First-principles data

diffusion of Pt along the coincidence interface between Cu(111) and Ti-terminated TiN(111), matched at 4:3 surface cells, rotated by 30°, TiN strained by -2.4% and -2.4%; r2SCAN (remark: this method missed its lab check; an idealized interface); segregation energy relative to the most stable site in bulk Cu (negative = favourable) -0.48 eV
C diffusion along the Σ13 (510)[001] symmetric tilt grain boundary in fcc Cu; RPBE (remark: the same calculation in r2SCAN missed its lab check); segregation energy relative to the most stable site in bulk Cu (negative = favourable) -0.75 eV
N diffusion along the coincidence interface of Cu(111) with bcc Ta(110), matched at 14:10 surface cells, rotated by 10.2°, Ta strained by 3.1% and -2.7%; PBEsol (remark: the same calculation in r2SCAN missed its lab check; an idealized interface; the defect probably lies lower away from the interface); segregation energy relative to the most stable site in bulk Cu (negative = favourable) -4.44 eV
Zr diffusion along the coincidence interface of Cu(111) with Si-terminated 3C-SiC(111), matched at 13:9 surface cells, rotated by 13.9°, SiC strained by -1.4% and -1.4%; PBEsol (remark: the same calculation in r2SCAN missed its lab check; an idealized interface; may depend on the cell's width); segregation energy relative to the most stable site in bulk Cu (negative = favourable) -1.01 eV
Cl diffusion along the coincidence interface of Cu(111) with Ta-terminated rock-salt TaN(111), matched at 13:9 surface cells, rotated by 13.9°, TaN strained by -2.3% and -2.3%; RPBE (remark: the same calculation in r2SCAN missed its lab check; an idealized interface); segregation energy relative to the most stable site in bulk Cu (negative = favourable) -0.73 eV
Ag diffusion along the coincidence-site-lattice interface between Cu(111) and Al-terminated α-Al<sub>2</sub>O<sub>3</sub>(0001), matched at 13:4 surface cells, rotated by 13.9°, Al2O3 strained by -4.2% and -4.2%; RPBE (remark: the same calculation in r2SCAN missed its lab check; an idealized interface; metastable, as the host can rebuild around the defect; the cell's two interfaces act on each other across the thin layer); segregation energy relative to the most stable site in bulk Cu (negative = favourable) -0.56 eV
P diffusion along the coincidence interface of Cu(111) with β-Si3N4(0001), matched at 9:1 surface cells, rotated by 0°, Si3N4 strained by -0.3% and -0.3%; PBEsol (remark: the same calculation in r2SCAN missed its lab check; an idealized interface); segregation energy relative to the most stable site in bulk Cu (negative = favourable) -0.47 eV
C diffusion along the coincidence interface of Cu(111) with N-terminated wurtzite AlN(000-1), matched at 13:9 surface cells, rotated by 13.9°, AlN strained by -2.2% and -2.2%; PBEsol (remark: the same calculation in r2SCAN missed its lab check; an idealized interface; the cell's two interfaces act on each other across the thin layer); segregation energy relative to the most stable site in bulk Cu (negative = favourable) -0.57 eV